Simulation summary

MoSn$_{4}$S$_{10}$ (C2/m, monoclinic), nanosheet, thickness 1 layer by DFT-HSE06 → largest single-site spin moment (m$_{max}$) 1.489 μB
MgVO$_{3}$ (Cmcm, orthorhombic) by mBJ → largest single-site spin moment (m$_{max}$) 0.923 μB
Mg$_{2}$PbMnO$_{6}$ (R3, rhombohedral) by DFT-PBEsol → largest single-site spin moment (m$_{max}$) 2.489 μB
AlN, $\mathrm{Nb_{Al}}$, 1 of 24 replaced by DFT-HSE06 (remark: doubtful: differences from other cells or methods may come from unequal k-meshes, smearings or other settings) → largest single-site spin moment (m$_{max}$) 0.994 μB